Formula & Space group & Case & Method & Remark & Result \\
\hline
Ge₂SiSe₆ & C2/c & start: r²SCAN & G₀W₀@r2SCAN & - & min. Eg^dir (G0W0, r2SCAN start) 2.36 eV; r2SCAN-based G0W0 direct–fundamental gap difference 0.00 eV \\
(201) Hf₃Zr₂N₄ surface & C2/m & - & r²SCAN & - & surface energy σ 1.76 J m⁻² \\
La₄YIrSb₂ & Pnma & - & r²SCAN & - & heat of formation -1.09 eV/atom \\
Ga₂GeS & I4̄2d & - & r²SCAN & - & mean atomic volume 22.1 Å³/atom \\
Sc₄HfN₅ & I4/m & - & r²SCAN & - & heat of formation -2.20 eV/atom \\
La₂Al₁₇ & R3̄m & - & GGA-PBEsol & - & calculated density 3.52 g/cm3; decomposition energy (negative if stable) 29 meV/atom; density of states at the Fermi level 0.51 per eV per atom \\
YPdSb & P4/nmm & - & r²SCAN & - & heat of formation -1.13 eV/atom \\
RuSb₇Te₁₆F₄₈ & P1 & - & r2SCAN+rVV10 & the magnetic order is undecided & maximum on-site magnetic moment 1.58 μB; μ_0M_s 0.03 T; FM stabilisation energy against the most favourable competing order 0.0 meV per magnetic atom \\
Fe5Ni2 & C2/m & - & r²SCAN & - & shear modulus μ 78 GPa; Young's modulus 205 GPa \\
HgGa2SnAs4 & I-42m & - & HSE06+D3 & - & theoretical lowest direct bandgap 0.41 eV; theoretical E_gap with SO coupling 0.27 eV; calculated density 6.43 g/cm3; decomposition energy (negative if stable) 35 meV/atom \\
(201) Tm₁₃In₂ surface & C2/m & - & r²SCAN & - & E_vac − EF 3.64 eV \\
CaSiF₆ & Fm3̄m & - & r²SCAN & - & mean atomic volume 15.2 Å³/atom \\